First-principles data

GGA-PBE gives FeMo2 (space group P-3m1) (P-3m1 order with 42% unlike pairs) (remark: doubtful: it includes the strain energy of another functional's geometry) a relative energy vs. the P-3m1 ordering with 67% heteroatomic pairs of -30.03 meV atom⁻¹.